{"formula": "GaCr3HfSe8", "sg": "R3m", "xc": "r2SCAN", "root-mean-square displacement of gallium along the c axis at 298 K [Å]": 0.088, "rms thermal displacement of Ga atoms normal to the c axis at 298 K [Å]": 0.090, "root-mean-square displacement of chromium along the c axis at 298 K [Å]": 0.088, "rms thermal displacement of Cr atoms normal to the c axis at 298 K [Å]": 0.085, "root-mean-square displacement of hafnium along the c axis at 298 K [Å]": 0.082, "rms thermal displacement of Hf atoms normal to the c axis at 298 K [Å]": 0.099}
{"formula": "LuBiO3", "sg": "C2/c", "xc": "r2SCAN", "spontaneous polarization [μC cm⁻²]": 0.0}
{"formula": "Ag2SiO3", "sg": "P212121", "xc": "r2SCAN", "remark": "signs depend on the cell's orientation", "piezoelectric coefficient d14 [pC/N]": 2.2, "piezoelectric coefficient d25 [pC/N]": -2.7, "piezoelectric coefficient d36 [pC/N]": 17.6}
{"formula": "Ag2Ga2GeO6", "sg": "C2/m", "case": "holes", "xc": "r2SCAN with spin–orbit coupling", "600 K Seebeck coefficient when doped to 1e+18 carriers per cubic centimeter [μV/K]": 720, "600 K Seebeck coefficient when doped to 1e+19 carriers per cubic centimeter [μV/K]": 522, "600 K Seebeck coefficient when doped to 1e+20 carriers per cubic centimeter [μV/K]": 324, "600 K Seebeck coefficient when doped to 1e+21 carriers per cubic centimeter [μV/K]": 131}